Calculated properties

At the DFT-PBEsol level, MnFe5Pt6 (Cmmm) (lattice fixed to that of MnFe5Ni6) (remark: doubtful) shows an average nearest-neighbour interatomic distance of 2.462 Å and a mean bond length between the Pt site and its 12 nearest neighbours of 2.482 Å.
At the DFT-PBEsol level, Au2CdSiSe4 (I-42m) (lattice fixed to that of Ag2CdSiSe4) shows an average nearest-neighbour interatomic distance of 2.433 Å and a mean bond length between the Au site and its 4 nearest neighbours of 2.578 Å.
At the rev-vdW-DF2 level, CdV2S6 (C2/m) (lattice fixed to that of MnV2S6) shows an average nearest-neighbour interatomic distance of 2.311 Å and a mean bond length between the Cd site and its 6 nearest neighbours of 2.589 Å.
According to DFT-PBEsol, Fe4CoZn5 (P4/mmm) (lattice fixed to that of Fe4CoAl5) has an average nearest-neighbour interatomic distance of 2.452 Å and a mean bond length between the Zn site and its 8 nearest neighbours of 2.460 Å.
According to DFT-r2SCAN, Cu6Ga (R-3m) (lattice fixed to that of Cu6Pb) has an average nearest-neighbour interatomic distance of 2.543 Å and a mean bond length between the Ga site and its 14 nearest neighbours of 2.856 Å.
According to DFT-r2SCAN, IrPd3 (Pm-3m) (lattice fixed to that of IrRh3) has an average nearest-neighbour interatomic distance of 2.698 Å and a mean bond length between the Pd site and its 12 nearest neighbours of 2.698 Å.
According to DFT-PBEsol, KTl2TaSe4 (I-42m) (lattice fixed to that of RbTl2TaSe4) has an average nearest-neighbour interatomic distance of 2.717 Å and a mean bond length between the K site and its 14 nearest neighbours of 3.751 Å.
According to DFT-r2SCAN, Cr3Si-type V3Ni (uniaxial [111] strain of -3%, laterally clamped) has an average nearest-neighbour interatomic distance of 2.361 Å, a shortest Ni–X distance (X in the first shell) of 2.550 Å and a largest Ni–ligand distance in the first coordination shell of 2.588 Å.